Computed values

At the r2SCAN meta-GGA level, an O atom (neighbours Ga at 1.86 Å (which has 4 O), Zn at 2.02 Å (4 O), In at 2.19 Å (5 O), In at 2.26 Å (6 O); 2.57 Å from the defect) at an O vacancy (charge 0; the missing O was bonded to 2 In, 1 Ga and 1 Zn; nearest metals In at 2.1 Å, Zn at 2.2 Å, In at 2.3 Å, Ga at 2.4 Å and Zn at 3.3 Å) in glassy InGaZnO4 (remark: such values missed their lab check; a learned potential made the glass) shows a quadrupole coupling C_Q of ¹⁷O of 3.20 MHz and a field-gradient asymmetry η of 0.47.